Computed values

* atomic H adsorbed on Ru(0001) precovered with 0.6 cymene per nm², 1.59 nm² cell, cymene: p-cymene: rev-vdW-DF2 (remark: this method missed its lab check on clean surfaces) E_form (ref. H2(g)) -0.56 eV